With r2SCAN+rVV10, we obtain for K3LiSe2 (#72) a conduction-band effective mass of 0.33 mₑ. With r2SCAN+rVV10, we obtain for Sr2PaP3 (#12) a conduction-band effective mass of 0.71 mₑ.